Simulation summary

Formula & Space group & System & Theory & Remark & Result \\
\hline
Ga2NP & P3m1, #156 & - & r2SCAN & - & min. optical phonon freq. at Γ (imag. as negative) 70.13 cm⁻¹ \\
Mg3Zn2O5 & C2/m, #12 & (010) in-plane biaxial strain of -1.5% & r2SCAN & - & min. optical phonon freq. at Γ (imag. as negative) 144.3 cm⁻¹ \\
BaMgSe2 & Cmcm, #63 & - & SevenNet-l3i5 (machine-learned potential) & - & min. optical phonon freq. at Γ (imag. as negative) -35.34 cm⁻¹ \\
Nb2Ti2GeSi & P4mm, #99 & - & HSE06 & - & min. optical phonon freq. at Γ (imag. as negative) 93.71 cm⁻¹ \\
Zr2PdAl3 & R-3m & -1.5% uniaxial strain along [1-100] & r2SCAN & - & min. optical phonon freq. at Γ (imag. as negative) 123.5 cm⁻¹ \\
AgGaSe2O8 & C2/m, #12 & -3% biaxial strain parallel to (001), zero out-of-plane strain & r2SCAN+D3(BJ)-ATM & - & min. optical phonon freq. at Γ (imag. as negative) 54.96 cm⁻¹; mean clamped-ion dielectric constant 3.397; directionally averaged long-wavelength refractive index 1.843 \\
Sr4SSe3 & P4/mmm, #123 & - & LDA & - & min. optical phonon freq. at Γ (imag. as negative) 50.34 cm⁻¹ \\
LaNiAl3 & I-4m2, #119 & - & PBEsol & - & min. optical phonon freq. at Γ (imag. as negative) 49.21 cm⁻¹ \\
CuAuSn & R-3m, #166 & - & PBEsol & - & min. optical phonon freq. at Γ (imag. as negative) 33.71 cm⁻¹ \\
LuCo2Ge2 & I4/mmm & +3% uniaxial strain along [001], other dimensions held & HSE06 & - & min. optical phonon freq. at Γ (imag. as negative) 98.65 cm⁻¹ \\
Zr8Co2FeNi & P422 & - & EAM (force field) & doubtful: it relaxed to a cell whose proportions differ from the given one's by over 8% & min. optical phonon freq. at Γ (imag. as negative) 97.37 cm⁻¹ \\
NaCaLuH6 & P-6, #174 & - & Hartree-Fock & - & min. optical phonon freq. at Γ (imag. as negative) -26.80 cm⁻¹ \\